NbCoAl(010) slab in Pnma, orthorhombic, 7.7 Å thick film
functional: r2SCAN
E_vac − E_F: 4.61 eV

CoSeS in P3m1, trigonal, freestanding sheet, N = 2 layers
functional: rVV10
remark: doubtful
E_vac − E_F: 5.46 eV

HfZrMoZn in P4mm, (110) surface, 11.9 Å film
functional: r2SCAN+SOC
E_vac − E_F: 4.31 eV

BaPdAg₂Ga₄(101̄0) slab in R3̄m, rhombohedral, 6.3 Å thick film
functional: HSE06
E_vac − E_F: 3.65 eV